[r2SCAN+U] Y3VO6 (space group Cmc21): E_f = -3.55 eV atom⁻¹
[DFT-r2SCAN] Sc2BC2 (space group I4/mmm, tetragonal): E_f = -0.69 eV atom⁻¹
[r2SCAN+U] CsCu3O2 (space group P-3m1): E_f = -0.89 eV atom⁻¹
[r2SCAN+rVV10] chalcopyrite LiGaSe2: E_f = -1.04 eV atom⁻¹
[r2SCAN+rVV10] K2Ga3 (space group I4/mmm, tetragonal): E_f = -0.23 eV atom⁻¹
[DFT-r2SCAN] La5B4N9 (space group Pbcm, orthorhombic): E_f = -1.57 eV atom⁻¹
[DFT-HSE06] CaAl2Sb2O7 (space group R-3, rhombohedral): E_f = -2.38 eV atom⁻¹
[DFT-r2SCAN] NaMgScWO6 (space group P21): E_f = -2.86 eV atom⁻¹
[r2SCAN+U] BaMg2V2O8 (space group I41/acd, tetragonal): E_f = -2.90 eV atom⁻¹
[DFT-r2SCAN] ZnSc2Se4 (space group Fd-3m): E_f = -1.64 eV atom⁻¹
[r2SCANh] zinc-blende BAs: E_f = -0.12 eV atom⁻¹
[DFT-r2SCAN] Fe2Ga3Si (space group Fd-3m, cubic): E_f = -0.01 eV atom⁻¹
[DFT-r2SCAN] rhombohedral Lu6MoO12: E_f = -3.53 eV atom⁻¹
[DFT-r2SCAN] NiGa2Se4 (space group P-3m1, trigonal): E_f = -0.62 eV atom⁻¹
[r2SCAN+U] Sr7Mn7O20 (space group P2/m, monoclinic): E_f = -2.54 eV atom⁻¹
[DFT-r2SCAN] palmierite-type Ba3Nb2O8 (space group R-3m, rhombohedral): E_f = -3.16 eV atom⁻¹
[DFT-r2SCAN] Mo3Os2C (space group P4132, cubic): E_f = -0.01 eV atom⁻¹
[DFT-r2SCAN] pyrochlore Lu2V2O7: E_f = -3.21 eV atom⁻¹
[r2SCAN+rVV10] Th4AlGe (space group I422, tetragonal): E_f = -0.43 eV atom⁻¹
[r2SCAN+rVV10] Mg2HgS3 (space group Fdd2, orthorhombic): E_f = -1.16 eV atom⁻¹
[HSE06+D3] HfSnTe4 (space group Cmc21): E_f = -0.60 eV atom⁻¹
[r2SCAN+rVV10] KNdGeS4 (space group P21): E_f = -1.48 eV atom⁻¹
[r2SCAN+U] Ni3AlO6 (space group P-3m1, trigonal): E_f = -1.52 eV atom⁻¹
[DFT-r2SCAN] Zr3TiN4 (space group Pm-3m): E_f = -1.89 eV atom⁻¹